{"formula": "Ba2ZnGeN", "sg": "#11", "xc": "r2SCAN+rVV10", "Ge 4p PDOS per atom integrated over occupied states": 3.8, "occupied Ge 4p band center relative to the Fermi level [eV]": -1.09, "N 2p PDOS per atom integrated over occupied states": 4.7, "occupied N 2p band center relative to the Fermi level [eV]": -1.54}
{"formula": "Mg3IrSn3", "sg": "#194", "xc": "r2SCAN", "Ir 5d PDOS per atom integrated over occupied states": 8.5, "occupied Ir 5d band center relative to the Fermi level [eV]": -2.99, "Sn 5s PDOS per atom integrated over occupied states": 1.6, "occupied Sn 5s band center relative to the Fermi level [eV]": -7.22, "Sn 5p PDOS per atom integrated over occupied states": 3.0, "occupied Sn 5p band center relative to the Fermi level [eV]": -3.18}
{"formula": "Rh2TiAl", "sg": "#225", "xc": "r2SCAN", "Rh 4d PDOS per atom integrated over occupied states": 8.4, "occupied Rh 4d band center relative to the Fermi level [eV]": -3.69, "Ti 3d PDOS per atom integrated over occupied states": 2.7, "occupied Ti 3d band center relative to the Fermi level [eV]": -3.31, "Al 3p PDOS per atom integrated over occupied states": 2.3, "occupied Al 3p band center relative to the Fermi level [eV]": -4.20}
{"formula": "Sc11Pd4Ga9", "sg": "#65", "xc": "r2SCAN", "Sc 3d PDOS per atom integrated over occupied states": 1.8, "occupied Sc 3d band center relative to the Fermi level [eV]": -2.06, "Pd 4d PDOS per atom integrated over occupied states": 9.2, "occupied Pd 4d band center relative to the Fermi level [eV]": -4.09, "Ga 4s PDOS per atom integrated over occupied states": 1.2, "occupied Ga 4s band center relative to the Fermi level [eV]": -6.55}
{"formula": "NiVSe4", "sg": "P2/m", "xc": "r2SCAN+rVV10", "Ni 3d PDOS per atom integrated over occupied states": 8.6, "occupied Ni 3d band center relative to the Fermi level [eV]": -2.78, "V 3d PDOS per atom integrated over occupied states": 3.7, "occupied V 3d band center relative to the Fermi level [eV]": -2.11, "Se 4p PDOS per atom integrated over occupied states": 4.4, "occupied Se 4p band center relative to the Fermi level [eV]": -3.12}
{"formula": "Ba2B6O9(OH)4", "sg": "#4", "xc": "r2SCAN", "O 2p PDOS per atom integrated over occupied states": 5.0, "centre of gravity of the occupied O 2p states with respect to the top of the valence band [eV]": -3.14}
{"formula": "C6H18O6OsP3S6", "sg": "#15", "xc": "r2SCAN+rVV10", "Os 5d PDOS per atom integrated over occupied states": 6.7, "centre of gravity of the occupied Os 5d states with respect to the top of the valence band [eV]": -2.25, "H 1s PDOS per atom integrated over occupied states": 0.6, "centre of gravity of the occupied H 1s states with respect to the top of the valence band [eV]": -6.32, "C 2p PDOS per atom integrated over occupied states": 3.0, "centre of gravity of the occupied C 2p states with respect to the top of the valence band [eV]": -6.93}
{"formula": "Nb2FeCoIr2Zn2", "sg": "#115", "xc": "r2SCAN", "Nb 4d PDOS per atom integrated over occupied states": 4.4, "occupied Nb 4d band center relative to the Fermi level [eV]": -3.06, "Fe 3d PDOS per atom integrated over occupied states": 6.8, "occupied Fe 3d band center relative to the Fermi level [eV]": -2.31, "Co 3d PDOS per atom integrated over occupied states": 7.8, "occupied Co 3d band center relative to the Fermi level [eV]": -2.21}
{"formula": "SmCoAsO", "sg": "#129", "xc": "r2SCAN", "Sm 5d PDOS per atom integrated over occupied states": 1.5, "occupied Sm 5d band center relative to the Fermi level [eV]": -4.52, "Co 3d PDOS per atom integrated over occupied states": 8.0, "occupied Co 3d band center relative to the Fermi level [eV]": -1.95, "As 4s PDOS per atom integrated over occupied states": 1.6, "occupied As 4s band center relative to the Fermi level [eV]": -11.89}
{"formula": "Gd3NiAlS7", "sg": "#173", "xc": "r2SCAN", "S 3p PDOS per atom integrated over occupied states": 4.7, "centre of gravity of the occupied S 3p states with respect to the top of the valence band [eV]": -2.44}
{"formula": "H-LaBO3", "sg": "P21/m", "xc": "r2SCAN", "La 5d PDOS per atom integrated over occupied states": 1.0, "centre of gravity of the occupied La 5d states with respect to the top of the valence band [eV]": -3.02, "La 4f PDOS per atom integrated over occupied states": 0.2, "centre of gravity of the occupied La 4f states with respect to the top of the valence band [eV]": -1.89, "B 2p PDOS per atom integrated over occupied states": 1.0, "centre of gravity of the occupied B 2p states with respect to the top of the valence band [eV]": -4.18}
{"formula": "SrFe4As12", "sg": "Im-3", "xc": "r2SCAN", "Fe 3d PDOS per atom integrated over occupied states": 7.0, "occupied Fe 3d band center relative to the Fermi level [eV]": -1.54, "As 4s PDOS per atom integrated over occupied states": 1.7, "occupied As 4s band center relative to the Fermi level [eV]": -10.91, "As 4p PDOS per atom integrated over occupied states": 3.4, "occupied As 4p band center relative to the Fermi level [eV]": -3.42}